Calculated properties

r2SCAN+rVV10 with HSE06 band edges predicts that R3m GeTe(11-20) on P63/m Si3N4(11-20) has a hole barrier from the film into the substrate of 3.04 eV and an electron barrier from the substrate into the film of -2.04 eV. HSE06 gives BaCdAsF [P4/nmm, no. 129] a calculated minimum direct energy gap of 1.65 eV and a calculated Eg (with SOC) of 1.54 eV. r2SCAN+rVV10 predicts that Ta2O5(100) covered by Au(111) has a separation between the metal and substrate slabs of 2.52 Å. r2SCAN+rVV10 with HSE06 band edges gives P3121 BaZnO2(01-12) on I-42d CuGaSe2(101) a hole barrier from the film into the substrate of -2.12 eV and an electron barrier from the substrate into the film of 0.495 eV. r2SCAN gives TaTc [Pm-3m] a modulus of rigidity of 142 GPa and a Young's modulus of elasticity of 364 GPa. HSE06 gives orthorhombic CaBi2Ta2O9 a calculated minimum direct energy gap of 4.27 eV and a calculated Eg (with SOC) of 4.00 eV. r2SCAN+rVV10 with HSE06 band edges predicts that F-43m ZnS(110) on Pm-3m Ca3SnO(110) has a hole barrier from the film into the substrate of -2.34 eV and an electron barrier from the substrate into the film of 0.820 eV. r2SCAN+rVV10 with HSE06 band edges predicts that the Fm-3m Al(111)/P63/mmc MoSe2(0001) interface (remark: this method failed a lab check: a barrier's change between two metals on one substrate) has an n-type Schottky barrier of 0.552 eV and a p-type Schottky barrier of 0.850 eV.